DFT results

1. orthorhombic Y2Ni2Si in Immm: r²SCAN volume 17.8 Å³/atom
2. Cs2Rb4Au2O in I4/mmm: r²SCAN volume 41.4 Å³/atom